Q: What does DD-PBE0 on HSE06 geometries give for an Ag-for-Zn substitution in wurtzite zinc oxide in P6$_{3}$mc (charge 0, spin 1/2, about C3v symmetry, nucleus: Ag with 4 O at 2.08 to 2.21 Å, part of the defect and with the most spin)?
A: The spin density integrated over the atom's Voronoi cell is 0.450 electrons.

Task: estimate the r2SCAN+rVV10 result for an unsupported monoclinic θ-Al$_{2}$O$_{3}$(100) film (C2/m, 6 cation layers) (indices based on a 11.8 × 2.9 × 5.6 Å unit cell, 2×1 supercell, coverage of 2 HF per 33 Å² on each side) (remark: not checked against measurements).
Answer: relative change in interlayer spacing from the bulk value for cation layers 1 and 2 (layer 1 at the surface, mean of the two faces) 0.2 %, relative change in interlayer spacing from the bulk value for cation layers 2 and 3 (layer 1 at the surface, mean of the two faces) 0.4 % and relative change in interlayer spacing from the bulk value for cation layers 3 and 4 (layer 1 at the surface, mean of the two faces) 0.1 %

Task: estimate the r2SCAN+rVV10 result for the etch step *WCl3 + *Cl → WCl4(g) (the W is an adatom, and takes Cl from the terrace) on W(110) with 5.3 Cl/nm² on the terrace (simulation cell with a 1.13 nm² cross-section parallel to the surface) (remark: not checked against measurements; a structure isn't fully relaxed).
Answer: ΔE$_{rxn}$ with the product adsorbed in its lowest-energy form found -0.02 eV

Q: What does RPBE//rev-vdW-DF2 give for H loss from adsorbed CH$_{3}$C(C)CH$_{3}$ to give CH$_{3}$C(C)CH$_{2}$* and H* on β-Mo$_{2}$N(001) with Mo/N termination?
A: The activation energy (E$_{a}$) relative to the adsorbed reactant state is 0.90 eV.

Q: What does transition-state theory on r2SCAN+rVV10 give for one HF molecule in fluorine-doped silicate glass (SiOF) with 7 at% F (Si$_{36}$F$_{8}$O$_{68}$ supercell) (at the limiting aperture of a single model cell, centered 2.65 Å from the closest atom of the undeformed glass, with a nearest contact of 2.19 Å from diffusant H to network O) (remark: not checked against measurements; the glass is a bond-switching model; may hold only below about 10^4 Pa; the gas only turns or shifts at the saddle; uncertain by an order of magnitude or more; a real film may be far more permeable)?
A: The log10 permeability coefficient (mol m⁻¹ s⁻¹ Pa⁻¹) for that cell at 25 °C, dilute gas is -10.4.

Q: What does DFT (r2SCAN) give for O vacancy decorated with 2 F atoms near the amorphous HfO$_{2}$/amorphous InGaZn$_{4}$O$_{7}$ interface (0.6 Å from interface 1 on the amorphous InGaZn$_{4}$O$_{7}$ side) (remark: one site in one model; not checked against measurements)?
A: The passivation energy gain relative to 2 free F atoms (positive = bound), for charge 0 both with and without the added atoms is 10.64 eV.

Task: estimate the PBEsol ΔSCF on r2SCAN+rVV10 geometries result for a surface Ta atom (bonded to 5 N, and to Cl of the adsorbate; 0.6 Å below the adsorbate-free surface's top heavy atom) beside reacted Cl2 (split into 2 × Cl (on Ta)) on bare cubic TaN(100), distorted (coverage 0.65 per nm²) (remark: its lab check passed, but had no case like this; the thin slab distorts; the surface is metastable, as it has a lower form; the slab is probably too thin, so it may be 0.4 eV off; its calibration, in a metal, may not carry over; other products may be lower).
Answer: binding energy of the Ta 4f7/2 photoemission line (zero at the Fermi level, calibrated using one measured line) 23.63 eV

Q: What does ωB97M-V//ωB97X-D3(BJ) give for the gas-phase dissociation ZnMe(SH)⁻ → ZnMe + SH⁻ (remark: not checked against measurements)?
A: The energy change on dissociation at 0 K is 1.47 eV.

Task: estimate the transition-state theory on rev-vdW-DF2//r2SCAN+rVV10 result for bis(ethylcyclopentadienyl)ruthenium adsorbed on a full inhibitor layer of acetylacetone (enol) (bound by Hacac + OH* → C5H7O2* + H2O; 2.8 per nm²), less one molecule per cell, on wurtzite-type CoO(0001) surface with a bridging OH coverage of 5.7 nm⁻² (model of the native oxide of Co) (cell footprint 1.40 nm²) (remark: not checked against measurements; this method nearly closes the oxide's gap; with estimated vibrations).
Answer: Arrhenius E$_{a}$ for molecular desorption at 250 °C 0.59 eV, log10 of the first-order rate constant for molecular desorption in s⁻¹ at 150 °C 11.2 and log10 of the first-order rate constant for molecular desorption in s⁻¹ at 250 °C 12.6

Q: What does r2SCAN on r2SCAN+rVV10 geometries give for one N2 molecule in amorphous SiBCN with 8% H (modelled as Si28B24N54C8H10) (at one cell's bottleneck, centred 1.69 Å from the nearest atom of the undisturbed glass, closest contact N to H 1.77 Å) (remark: not checked against measurements; the glass is a bond-switching model; for the intact gas, which may also react with the glass; what the saddle joins is unconfirmed; the top is approximate, as no saddle converged)?
A: The permeation barrier (highest point on the lowest-barrier path through the glass, relative to the free gas) is 0.94 eV and the diffusion barrier (highest point on the lowest-barrier path through the glass, relative to the lowest-energy site) is 1.00 eV.

Q: What does HSE06 on r2SCAN+rVV10 geometries give for HfO$_{2}$:Y,Ce (P21/c monoclinic), Y on 6.25% and Ce on 3.12% of cation sites, compensating vacancies on 1.56% of O sites (relaxed lattice parameters and positions (zero stress), one Hf$_{29}$Y$_{2}$CeO$_{63}$ SQS, no configurational averaging) (remark: not checked against measurements)?
A: The ΔE$_{HOMO}$ relative to the polar Pca2_1 phase, aligned at the anions is 0.04 eV and the conduction band edge relative to that of the polar Pca21 phase, with levels aligned at the anions is 0.07 eV.

Task: estimate the ωB97X-D3(BJ) result for the reactant complex of the gas-phase reaction Ru(cyclo[CHCHCHCHN])(EtCp) + C6H5OH → Ru(OC6H5)(EtCp) + cyclo[CHCHCHCHNH] (singlet; second reactant: a molecular model of a phenolic hydroxyl; surface modeled: an oxidised carbon mask, or a resist).
Answer: ΔS(298 K, 1 bar) relative to separated reactants -184.5 J/(mol K) and net Hirshfeld charge on the first reactant moiety 0.10 e

Q: What does B2GP-PLYP-D3(BJ)//ωB97X-D3(BJ) give for the gas-phase dissociative ionization e⁻ + Zr(MeCp)Me(OMe) → ZrMe(OMe)⁺ + MeCp + 2 e⁻ (remark: not checked against measurements)?
A: The thermochemical threshold E$_{th}$(0 K) is 10.61 eV.

Task: estimate the rev-vdW-DF2 result for the reaction NH* → H* + N* on Si-terminated TiSi(210) (axes b < c < a) (remark: this method missed its lab check).
Answer: activation energy (E$_{a}$) relative to the adsorbed reactant state 1.50 eV

Q: What does HSE06-D3(BJ)//r2SCAN+rVV10 give for the reaction AlCl2* + F* + HCl(g) → AlCl3* + HF(g) at a top Al atom (originally bonded to 5 F) on amorphous AlF3 (1.39 nm² cell) (remark: not checked against measurements; a state may be metastable; one site of one small amorphous model)?
A: The reaction energy of the ligand's uptake is 0.74 eV.

Task: estimate the optB88-vdW//r2SCAN+rVV10 result for the reaction O-[C4H12NSi]* + AlMe2(OiPr) → O-AlMe(OiPr)* + [C4H12NSi]Me (AlMe2(OiPr) = isopropoxodimethylaluminium) at a full inhibitor layer of bis(dimethylamino)dimethylsilane (bound by SiMe2(NMe2)2 + H* → SiC4H12N* + C2H7N; 2.1 per nm²), less one molecule per cell, on a-SiO$_{2}$ with an OH site density of 4.1 sites/nm² (cell footprint 1.45 nm²) (remark: not checked against measurements; one patch of a glass that a learned potential made; the reference layer relaxed to a lower form; the slab has a lower form).
Answer: ΔE‡ relative to the separated reactants 0.61 eV, activation barrier relative to the adsorbed state 2.30 eV, energy of the adsorbed products relative to the separated reactants -1.40 eV and net reaction energy with reactants and products at infinite separation -0.61 eV

Task: estimate the ωB97M-V//ωB97X-D3(BJ) result for the gas-phase reaction Hf(MeCp)2(CH3)2 + Si(OH)(NH2)3 → Hf(OSi(NH2)3)(MeCp)(CH3)2 + MeCpH (second reactant: a molecular model of a silanol on nitride; surface modeled: silicon nitride; MeCpH: 1-methylcyclopentadiene) (remark: not checked against measurements).
Answer: heat of reaction ΔH at 298 K -4.8 kJ/mol, Gibbs free energy change for the reaction at 100 °C and 1 bar -16.5 kJ/mol, Gibbs free energy change for the reaction at 200 °C and 1 bar -18.4 kJ/mol, Gibbs free energy change for the reaction at 300 °C and 1 bar -20.1 kJ/mol and Gibbs free energy change for the reaction at 400 °C and 1 bar -21.5 kJ/mol

Q: What does r2SCAN+rVV10 give for an inhibitor layer of bis(dimethylamino)dimethylsilane (bound by SiMe2(NMe2)2 → SiC6H17N2* + ½ H2) on pristine Mo(110) (1.54 nm² periodic slab, molecular surface concentration 0.7 nm⁻²)?
A: The mean d(Si-Mo) of the bonds to the surface is 2.96 Å, the mean d(C-Mo) of the bonds to the surface is 2.46 Å, the mean d(N-Mo) of the bonds to the surface is 2.37 Å, the mean charge of a molecule's largest adsorbed fragment from Bader analysis is -0.63 e and the Δμ per cell vs. the uninhibited surface (positive for positive end outward) is 1.11 e Å.

Q: What does RPBE//r2SCAN+rVV10 give for the reaction Br* + H* → HBr (ligand's removal by adsorbed hydrogen; following HBr → Br* + H*) on bare Ir(111) (1.02 nm² cell) (remark: not checked against measurements)?
A: The E$_{a}$ is 1.21 eV, the reverse activation barrier measured from the adsorbed final state is 0.03 eV and the overall reaction barrier, maximum energy rise from any state to a subsequent state, including product desorption is 1.21 eV.

Task: estimate the HSE06 (partly with r2SCAN force constants) + T-matrix and Boltzmann transport result for Ce on Mg's site in MgO in Fm-3m (charge +2, no free-carrier scattering, 1e20 defects/cm³) (remark: the same calculation in r2SCAN missed its lab check on dopants that give free carriers; the defect's scattering is probably a little low).
Answer: phonon thermal conductivity at 200 K 48.3 W/(m K), phonon thermal conductivity at 400 K 27.8 W/(m K) and phonon thermal conductivity at 600 K 19.1 W/(m K)

Task: estimate the HSE06 + one-dimensional multiphonon theory result for a pair made of an Al-for-Hf substitution and an interstitial H atom in baddeleyite-type hafnium oxide (overall spin moment 1 μB when the defect charge is +1, 0 μB when it is 0) (remark: the same atoms are lower as another defect; the host also self-traps holes; from an extrapolated curve; such values missed their lab check badly, and real capture can be far faster).
Answer: direct multiphonon hole capture cross-section at room temperature, charge state 0 4.4e-16 cm², direct multiphonon hole capture cross-section at 150 K, charge state 0 2.6e-16 cm², direct multiphonon hole capture cross-section at 450 K, charge state 0 6e-16 cm², direct multiphonon rate coefficient for hole capture at room temperature into the defect with initial charge q = 0 2.9e-09 cm³/s and local Arrhenius activation energy of the cross-section for capturing a hole at charge 0, near 300 K 0.02 eV

Q: What does DFT (r2SCAN) give for V_O near the interface of orthorhombic Hf$_{0.5}$Zr$_{0.5}$O$_{2}$ with its (100) face on amorphous SiO$_{2}$ (1.8 Å into the orthorhombic Hf0.5Zr0.5O2 from interface 2, total charge +1, reaction: H in the O vacancy → the vacancy + H on a nearby anion) (remark: one path at one site in one model; an end point may not be fully relaxed; the path dips below its start; only H's modes are counted; not checked against measurements)?
A: The ZPE correction to the forward barrier (H) is -0.052 eV, the change in forward barrier height due to zero-point energy, deuterated is -0.037 eV, the zero-point correction to the reverse barrier with hydrogen is -0.170 eV, the ΔE$_{ZPE}$,rev (D) is -0.120 eV, the ΔE$_{ZPE}$ (reaction, H) is 0.118 eV and the zero-point vibrational energy (ZPVE) correction to the energy of reaction, deuterium case is 0.084 eV.

Task: estimate the HSE06-D3(BJ)//r2SCAN+rVV10 result for the reaction C3H8(g) → CH(CH3)2* + H* (dissociative adsorption; CH(CH3)2 goes to the Si atom and H to the C atom) at an atom of a step's edge and the lower terrace's nearest (bare C and bare Si) on 4H-SiC(0001) with bilayer-height steps and H termination away from the reaction site (cell cross-section 2.62 nm² parallel to the surface) (remark: not checked against measurements).
Answer: E$_{ads}$ before reaction (negative = bound) -0.40 eV and reaction energy with the separated reactants as the zero of energy, to the product -2.64 eV

Task: estimate the r2SCAN + Boltzmann transport result for Ti2Rh in I4/mmm (remark: this method missed its lab check).
Answer: ρ$_{ph}$ along the a axis at 295 K 8.07 μΩ cm, electron-phonon resistivity at 295 K along [001] 15.7 μΩ cm and directionally averaged electron-phonon resistivity at 295 K 9.63 μΩ cm

Task: estimate the DFT (PBEsol) result for P42/nmc Zr:HfO$_{2}$ (50% Zr on the cation sublattice, dopants filling adjacent (100) cation planes in sequence, indexed in the polar-phase cell) (Hf$_{16}$Zr$_{16}$O$_{64}$ cell at its equilibrium lattice parameters) (remark: not checked against measurements).
Answer: direction-averaged optical permittivity 5.38

Q: What does LAK ΔSCF on r2SCAN geometries give for an In atom (with a share of the trapped electrons; neighbours O at 2.16, 2.18, 2.20 and 2.29 Å; nearest metal Ga at 2.64 Å; 2.96 Å from the defect) at interstitial H (charge -1; as a hydroxyl; nearest metals Zn at 2.7 Å, In at 2.8 Å, Ga at 2.8 Å, In at 3.0 Å and Zn at 3.1 Å) in a-InGaZnO$_{4}$ at a low density of 5.24 g/cm³ (remark: not checked against measurements; a learned potential made the glass; metals trap two of the electrons, and in HSE06 such forms are almost never as stable as charge +1; includes a lasting rearrangement of the glass; without the cell's charged background, about 0.2 eV higher per unit of positive charge)?
A: The In 3d core-level binding energy shift relative to the In average in the defect-free film is -0.61 eV.

Q: What does DFT-LDA give for BiScO$_{3}$ perovskite (space group R3c, zero stress, pseudocubic axes with a ≤ b ≤ c) (remark: not checked against measurements)?
A: The site-averaged Sc polar displacement δ$_{a}$ is 0.155 Å, the average polar displacement of Sc along b is 0.155 Å and the mean Sc polar displacement ⟨u$_{c}$⟩ is 0.155 Å.

Task: estimate the rev-vdW-DF2//r2SCAN+rVV10 result for C$_{2}$H$_{6}$ adsorbed on hydroxylated m-ZrO$_{2}$($\bar{1}$11), 4.5 bridging OH nm⁻² (intact molecule, surface coverage 0.75 nm^-2) (remark: not checked against measurements).
Answer: adsorption energy, negative when adsorption is favourable -0.29 eV

Task: estimate the DFT (PBEsol) result for antipolar orthorhombic (Pbca) HfO2 with Gd on 3.12% of the cation sites, Sc on 3.12% of the cation sites and compensating vacancies on 1.56% of the O sites (stress-free, one quasi-random Hf30GdScO63 cell) (remark: not checked against measurements).
Answer: min(a$_{pc}$, b$_{pc}$, c$_{pc}$) 5.011 Å, intermediate axis length of the pseudocubic unit cell 5.059 Å and longest pseudocubic axis 5.226 Å

Task: estimate the DFT (PBEsol) result for wurtzite AlN with Fe on 4.17% of the cation sites (stress-free, one quasi-random Al46Fe2N48 cell).
Answer: clamped static relative permittivity perpendicular to the c axis 8.61 and ε$_{∥}$(0) for E ∥ c at fixed strain 10.23

Q: What does ωB97M-V//ωB97X-D3(BJ) give for the gas-phase dissociation Ti(NH2)(NMe2) → Ti(NH2) + NMe2 (remark: not checked against measurements; a structure keeps a stray imaginary mode)?
A: The BDE(0 K) is 3.47 eV.

Q: What does PBEsol on HSE06 geometries give for a Ge-for-Si substitution in β-silicon nitride (charge -1, spin 1/2, about Cs symmetry, nucleus: Si with 4 N at 1.73 to 1.74 Å, 4.51 Å from the atom with the most spin) (remark: this charge is never the stable one; the isotropic part lacks core polarization)?
A: The isotropic hyperfine interaction with the ²⁹Si nucleus is -23.4 MHz and the silicon-29 dipolar hyperfine coupling constant (A∥ − A$_{iso}$)/2 is -0.75 MHz.